| Crystal | Space group | Functional | Remark | ΔHf [eV per atom] | observed |
|---|---|---|---|---|---|
| tetragonal AlRu2Ta3 | P4/mmm | DFT (r2SCAN) | - | -0.29 | - |
| tetragonal C3HfTa2 | I4/mmm | DFT-PBEsol | - | -0.80 | - |
| cubic CdPb3 | Pm-3m | MACE-MPA-0 (machine-learned potential) | - | 0.03 | - |
| TiNbN2 | P-6m2 | DFT (r2SCAN) | - | -1.46 | - |
| Ca3NTl | Pm-3m | MS2 | doubtful: it includes the strain energy of another functional's geometry | -0.65 | - |
| cubic ordered CaTe0.25S0.75 | Pm-3m | SCAN | - | -2.21 | - |
| trigonal ordered GaP0.5Sb0.5 | P3m1 | DFT-PBEsol | - | -0.17 | - |
| tetragonal AlIr2Ta | P4/mmm | AM05 | - | -0.82 | - |
| cubic O4TaTl3 | I-43m | MACE-MPA-0 (machine-learned potential) | - | -1.67 | - |
| hexagonal CHfTiW | P-6m2 | PET-OMAD-S (machine-learned potential) | - | -0.26 | - |
| Nb3Mo | Fm-3m | PET-OMAD-S (machine-learned potential) | - | -0.05 | - |
| cubic dicobalt phosphide | Fm-3m | SevenNet-0 (machine-learned potential) | - | -0.57 | Co2P (Pnma): formation enthalpy = -196 kJ/mol (298 K) |
| tetragonal CuPtTiW | P4mm | DFT-PBE | doubtful: it includes the strain energy of another functional's geometry | -0.15 | - |
| anhydrite (CaSO4) | Cmcm | MACE-MPA-0 (machine-learned potential) | - | -2.38 | formation enthalpy = -1432.7 kJ/mol (298 K) |
| tetragonal CuRhTiW | P4mm | DFT (r2SCAN) | - | -0.16 | - |
| ZrS | P4/nmm | DFT (r2SCAN) | - | -1.69 | - |